{"compound": "K4PbI6", "space_group": "Pbam", "method": "DFT-PBEsol", "lattice parameter along the a axis [angstrom]": 9.886, "lattice parameter b [angstrom]": 20.01, "unit-cell parameter c [angstrom]": 4.511, "volumetric mass density [g/cm^3]": 4.188, "⟨dNN⟩ [angstrom]": 3.348, "Pb–neighbour distance averaged over the 6 closest atoms [angstrom]": 3.214}
{"compound": "hexagonal La2O3", "space_group": "P-3m1", "method": "HSE06@PBE", "computed largest gap near EF [eV]": 5.595, "computed highest occupied to lowest unoccupied eigenvalue gap [eV]": 5.595, "experiment": "band gap 5.4 eV"}